Simulation summary

Formula	Theory	Shortest distance to an Fe atom at the transition state of the lowest-barrier hop [Å]	Elevation above the unadsorbed surface's outermost atom at the activated state of the easiest hop [Å]	Bader charge at the saddle point for the most favorable hop [e]	Magnitude of the adatom's Hirshfeld spin moment at the transition state of the lowest-barrier hop [μB]
a single Al adatom on Fe(100)	RPBE	2.35	1.33	0.72	0.16